SiH3(NEt2) adsorbed on bare NiAl(110), associative (non-dissociative) adsorption at 1.08 nm⁻²; vdW-DF2; shortest bond length between an Si atom of the adsorbate and an Ni atom of the surface 2.34 Å
Cl_O defect in amorphous InGaZnO₄, charge -1, as a chloride ion, with two electrons trapped near it, with Cl bonded to Zn at 2.26 Å, Zn at 2.38 Å; r2SCAN (remark: a learned potential made the glass; in a larger cell the conduction band may take its electrons); highest defect-mode frequency in the harmonic, fixed-host approximation 269 cm^-1; AIM charge q(Cl) of that atom -0.65 e
clean Ru(0001) surface, reaction Hf(OtBu)4 → Hf(OtBu)3* + OtBu* (Hf(OtBu)4 = tetrakis(tert-butoxo)hafnium) at a full inhibitor layer of pyridine (bound by pyridine → pyridine*; 2.5 per nm²), less one molecule per cell,, cell footprint 1.57 nm², gas pressure set to 10 Pa; transition-state theory on r2SCAN+rVV10 (remark: not checked against measurements; from a constrained structure, not a true saddle; with estimated vibrations); base-10 logarithm of the Arrhenius A factor for reaction from the adsorbed precursor state in s⁻¹ at 250 °C 13.1; log k (base 10, k in s⁻¹) for the surface reaction from the adsorbed state at 250 °C 3.7
pseudomorphic Au film on Ta(100), film thickness of 3 monolayers; r2SCAN+rVV10; surface work function 5.19 eV; shortest distance between the first layer and substrate Ta atoms 2.79 Å; Bader atomic charge averaged over the first layer -0.68 e; magnitude of the Hirshfeld spin population N↑ − N↓ per atom in the top layer 0.00 μB; surface d-band center vs. EF, top layer -3.26 eV